DFT results

compound	case	functional	remark	result
a-InGaZnO (In:Ga:Zn = 1:1:4)	H atom (neighbours Zn at 1.71 Å (which has 3 O), In at 1.98 Å (5 O); nearest O at 2.46 and 2.57 Å) at interstitial H (charge 0; as H on metal; nearest metals Zn at 1.7 Å, In at 2.0 Å, Zn at 2.7 Å, In at 2.8 Å and Zn at 3.2 Å)	HSE06 on r²SCAN geometries	a learned potential made the glass; the structure isn't a minimum in HSE06; this form is never the stable one in HSE06	s-orbital spin population in the atom's PAW sphere 0.163 electrons
c-In2O3	Na(In), 24d Wyckoff site with 6 oxygen neighbors, average site–O distance 2.19 Å	r²SCAN with HSE06 band edges + a polaron self-interaction correction	a charge may not be stable; the host's gap may be too narrow; the carriers probably lie mostly on the host's atoms	(0/-) thermodynamic transition level above the valence band edge 1.51 eV; (0/-) thermodynamic transition level below the conduction band edge 1.09 eV; (-/2-) thermodynamic transition level above the valence band edge 1.52 eV; (-/2-) thermodynamic transition level below the conduction band edge 1.08 eV